DFT (r2SCAN) gives Ag<sub>3</sub>Zn (C2/m) a ħω_p of 8.45 eV, a root-mean-square Fermi velocity of 13.3 ×10⁵ m/s, a ρ·λ of 9.48 ×10⁻¹⁶ Ω m², a minimum plasma frequency of 8.27 eV, a ħω_p (max) of 8.64 eV and a product of bulk resistivity and mean free path (ρ<sub>0λ</sub>) along the optimal axis of 9.20 ×10⁻¹⁶ Ω m². r2SCAN+U predicts that SrMnNpO5 (P-1) has a fully spin-polarised energy range at the top of the valence band of 1.52 eV and an absolute difference between majority- and minority-spin CBM energies of 0.56 eV. GW (G0W0 from r2SCAN) predicts that MgCd3O4 (P-43m) has a Z factor at the valence band edge of 0.71, a quasiparticle weight at the conduction band minimum of 0.80, a bandgap calculated with spin–orbit coupling (SOC) of 1.95 eV and a theoretical E<sub>g</sub>^dir (with SOC) of 1.95 eV. DFT (r2SCAN) gives Ca<sub>5</sub>As<sub>3</sub>H (P6<sub>3</sub>/mcm) an energy separation between the two highest valence bands of 1.48 eV.